Formula & Symmetry & Case & Method & Remark & Result \\
\hline
Mn$_2$Rh$_3$Ge & - & film, in (010) orientation,, around 13 Å in thickness, indices relative to the ordered structure's axes, outermost Mn exchanged for Fe & hybrid DFT (HSE06) & - & net moment 1.60 μB per atom \\
(110) InGa$_2$As$_3$ surface & C222$_1$ & 16.5 Å slab & DFT (r2SCAN) & - & mean distance to the nearest neighbour 2.510 Å; distance between the film's outermost nuclei 15.28 Å; shortest distance between two atoms 2.432 Å \\
(110) Y$_3$Ru$_2$Au surface & P4/mmm & 4.8 Å slab & r2SCAN+D3(BJ)+SOC & doubtful & density of states within about 0.2 eV of the Fermi level 0.628 states/eV per atom \\
ScTi$_4$Ir$_5$ & P4/mmm & - & r2SCAN+SOC & - & density of states within about 0.2 eV of the Fermi level 0.745 states/eV per atom \\
(10$\bar{1}$1) AlB2-type vanadium diboride surface & P6/mmm & 7.8 Å slab & DFT (LDA) & - & density of states within about 0.2 eV of the Fermi level 0.386 states/eV per atom \\
SrSnO$_3$ (strontium tin oxide) & R$\bar{3}$c & (11$\bar{2}$0) facet, 11.5 Å slab & rigid-ion Morse (force field) & doubtful & surface energy 1.70 J/m² \\
LiSbO$_3$ (lithium metaantimonate) & R$\bar{3}$c & - & hybrid DFT (HSE06) & - & computed band gap 3.89 eV \\
ordered Zr$_{0.5}$Ti$_{1.5}$CS & P3m1 & - & DFT (r2SCAN) & - & bulk modulus 182 GPa \\